Simulation summary

We ran r²SCAN on Mg<sub>2</sub>GaVO<sub>6</sub> [R3] (in the Mg<sub>2</sub>InVO<sub>6</sub> lattice) and found that its hole effective mass m<sub>h</sub>* harmonically averaged over directions is 1.458 mₑ.